First-principles data

DFT-r2SCAN predicts that a neutral Ba vacancy (site 1 of 2) in Ba6PtAu2Zn (space group R3) (30-atom cell) has a density of states within about 0.4 eV of the Fermi level of 0.755 states/eV per atom. MS1 gives CrP2(100) surface (space group C2/m) (14.1 Å thick layer) a density of states within about 0.2 eV of the Fermi level of 0.310 states/eV per atom. rVV10 predicts that Ga8Te4Se3S (space group P1) has a lattice constant a of 4.001 Å, a lattice constant b of 6.902 Å and a lattice constant c of 16.93 Å. DFT-PBEsol predicts that neutral antisite magnesium on the indium sublattice (Mg_In) in Mg5Pd4In4 (space group P-1) (relative to the pure elements, supercell of 26 atoms) (remark: doubtful) has a formation energy of -0.3 eV. DFT-r2SCAN predicts that TiAlN2 (space group R-3m) has a density of states within about 0.2 eV of the Fermi level of 0.325 states/eV per atom and a mean Fermi velocity of 5.043 10⁵ m/s. AM05 gives MgCdZn3Te5(11-20) surface (space group R3m) (6.6 Å thick layer) (remark: doubtful: it includes the strain energy of another functional's geometry) a surface energy of 0.3 J/m². DFT-r2SCAN gives P substituting for O in NbO (space group Pm-3m) (8.33% P) a density of states within about 0.4 eV of the Fermi level of 0.350 states/eV per atom. SOGGA predicts that Pd3Pt3CoAl2 (space group Cm) has a density of states within about 0.4 eV of the Fermi level of 0.797 states/eV per atom, a spin polarisation near the Fermi level of -48.74 % and a largest spin moment on one atom of 1.756 μB. SevenNet-0 (machine-learned potential) gives SrMgCu2Zn2 (space group P-3m1) a shear modulus (Hill average) of 15.93 GPa, a Young's modulus (Hill average) of 43.00 GPa, an elastic constant C11 of 84.28 GPa, an elastic constant C12 of 46.66 GPa, an elastic constant C13 of 28.55 GPa and an elastic constant C33 of 63.42 GPa. DFT-PBEsol predicts that Ba2CaTcO6 (space group I4/m) has a calculated band gap of 0.0 eV. DFT-HSE06 gives BaN6 (space group P21/m) a volume of 17 Å³ per atom. AM05 gives CsRbCa2As2 (space group P4mm) a mean electron effective mass of 0.22 electron masses. r²SCAN+D3(BJ) predicts that Cd7HgS6Te2 (space group P3m1) has a calculated gap between filled and empty levels of 0.000 eV. DFT-PBEsol predicts that Cu substituting for Mg in MgTa2O6 (space group P42/mnm) (1 in 4) has a net spin moment of the cell of 1 μB and a largest spin moment on one atom of 0.625 μB. EAM (force field) gives TaAu5 (space group C2/m) (remark: doubtful: it relaxed to a cell whose proportions differ from the given one's by over 8%) a shear modulus (Hill average) of 16.77 GPa, a Young's modulus (Hill average) of 48.48 GPa, a Poisson's ratio (Hill average) of 0.445, a longitudinal speed of sound in a polycrystal of 3.027 km/s, a transverse speed of sound in a polycrystal of 0.952 km/s and an elastic Debye temperature of 124.5 K. DD-RSH-CAM gives Ga3N2P (space group Cm) a calculated widest gap near the Fermi level of 1.165 eV and a calculated gap between filled and empty levels of 1.165 eV. r²SCAN+D3(BJ)+SOC predicts that LaIr2B2N (space group I4/mmm) has a density of states within about 0.4 eV of the Fermi level of 0.183 states/eV per atom. DFT-HSE06 predicts that Mg4GaSn(101) surface (space group P4/mmm) (11.4 Å thick layer) (remark: doubtful: it includes the strain energy of another functional's geometry) has a surface energy of 0.6 J/m². DFT-r2SCAN gives neutral antisite gold on the yttrium sublattice (Au_Y) in Y3AuAl3Si2 (space group P31m) (54 atoms per supercell) a mean outward shift of the defect site's first shell of neighbours of -0.049 Å and a largest shift of a host atom of 0.384 Å. DFT-HSE06 predicts that Al5N3O3 (space group Pmm2) has a calculated widest gap near the Fermi level of 5.040 eV and a calculated gap between filled and empty levels of 5.040 eV. DFT-r2SCAN predicts that Si substituting for B in AlBNP (space group P3m1) (1 in 9) (remark: doubtful) has a net spin moment of the cell of 0.320 μB and a largest spin moment on one atom of 0.010 μB. DFT-HSE06 gives silicon on the boron site (Si_B) in Ca2BN2F (space group Pnma) (1/8 substitution) a substitution energy of 3.2 eV. DFT-HSE06 gives a neutral P vacancy (next to 4 Al) in GaAl3P4 (space group Amm2) (32-atom cell) a calculated widest gap near the Fermi level of 1.258 eV, a calculated gap between filled and empty levels of 0.361 eV, a net spin moment of the cell of 1 μB and a largest spin moment on one atom of 0.075 μB. DFT-HSE06 gives a neutral Li vacancy (site 1 of 2) in Li2YScSe4 (space group P2/m) (32-atom cell) a calculated widest gap near the Fermi level of 2.164 eV and a calculated gap between filled and empty levels of 0.000 eV. MS-PBEl gives FrNaH2(100) surface (space group P4/nmm) (18.0 Å thick layer) (remark: doubtful: it includes the strain energy of another functional's geometry) a surface energy of 0.2 J/m². DFT-PBEsol gives a neutral Sn vacancy (site 2 of 2) in MgCd2Sn2Se5 (space group Cm) (30-atom cell, from the pure elements) (remark: doubtful: it relaxed to a cell whose proportions differ from the given one's by over 8%) a formation energy of 0.7 eV. OFR2 gives a neutral palladium vacancy (V_Pd) in HfPd4In3 (space group I4/mmm) (32 atoms per supercell) a density of states within about 0.4 eV of the Fermi level of 0.340 states/eV per atom. DFT (LDA) predicts that Ag3Cu7(101) surface (space group P4/mmm) (5.6 Å thick layer) has a work function of 4.8 eV. DFT-r2SCAN gives HfAg8 (space group I4/mmm) a density of states within about 0.4 eV of the Fermi level of 0.506 states/eV per atom. PBEsol+DMFT gives the (110) surface of Pt2NiAg (space group P4/mmm) (7.7 Å film) a largest lasting moment of a d shell in the paramagnet of 0.597 μB, a largest instantaneous moment of a d shell of 1.077 μB and a mass enhancement of the quasiparticles of 1.736. r²SCAN+rVV10 gives C substituting for Si (site 1 of 7) in Sn4Ge5Si7 (space group Cm) (1 in 14) a density of states within about 0.4 eV of the Fermi level of 0.076 states/eV per atom. r²SCAN+D4 predicts that a neutral O interstitial in Cd3Zn4S4Se3 (space group R3m) (42-atom cell, from the pure elements) has a formation energy of 0.3 eV.